Simulation summary

compound, case, theory, remark, 0 K thermochemical threshold energy [eV]
dissociative attachment process e + SiH₃SiH → H + Si(SiH₃)⁻ in the gas phase, -, CCSD(T)//ωB97X-D3(BJ), not checked against measurements, 1.44
the gas-phase dissociative ionization e⁻ + nOctSH → CH2CH2CH2CH2CH2CH2SH + C2H5⁺ + 2 e⁻, parent molecule: 1-octanethiol, ωB97M-V//ωB97X-D3(BJ), not checked against measurements, 11.73
ionizing collision of an electron with a free SnHCl₃ molecule producing SnCl₃ + H⁺ + 2e, -, B2GP-PLYP-D3(BJ)//ωB97X-D3(BJ), not checked against measurements, 16.41
gas-phase dissociative electron attachment e⁻ + ZrCp2Me2 → ZrCp2Me⁻ + CH3, -, PBE0-D3(BJ)//ωB97X-D3(BJ), not checked against measurements; a ground state's spin is unsure, 2.37